DFT results

crystal; system; theory; remark; most negative segregation energy from an interstitial site in bulk TiSi2 (negative if segregation is favoured) [eV]
C in an interstitial position at the (113) twin GB of C54 TiSi2; one solute atom per 0.72 nm², with a the shortest axis and c the longest; r2SCAN meta-GGA; not checked against measurements; -1.82